First-principles data

crystal  case  method  remark  Arrhenius Ea of defect diffusivity D, charge +1, 100–400 °C [eV]
hydrogen interstitial defect in amorphous In-Ga-Zn oxide of metal composition In:Ga:Zn = 2:1:1  sample average  r2SCAN + transition-state theory  a learned potential made the glass; the activation energy is too high, to judge by measurements  1.24